Computed values

LDA+U predicts that a (010)-oriented surface of manganese zinc fluoride MnZnF₄ (#14) (7.2 Å thick) (remark: not the ground state) has an E_vac − E_VBM of 7.4 eV. DFT (r2SCAN) gives a (112̄0)-oriented surface of sodium beryllium antimonide NaBeSb (#194) (6.2 Å thick) an E_vac − E_VBM of 4.6 eV. optB88-vdW gives a freestanding sheet of Pt₃Sn₂SeS₉ (#8) (2-layer-thick film) (remark: doubtful) an E_vac − E_VBM of 5.9 eV. AM05 predicts that a (010)-oriented surface of magnesium zinc oxide MgZn₂O₃ (#31) (9.6 Å thick) has an E_vac − E_VBM of 4.9 eV.